| Compound | Space group | System | Theory | Atomic volume [A^3/atom] |
|---|---|---|---|---|
| CaCu | Pm-3m | - | BEEF-vdW | 24 |
| HfSnSSe$_3$ | P3m1 | at a pressure of 1 GPa | PET-OMat-S+D3(BJ) (machine-learned potential) | 24 |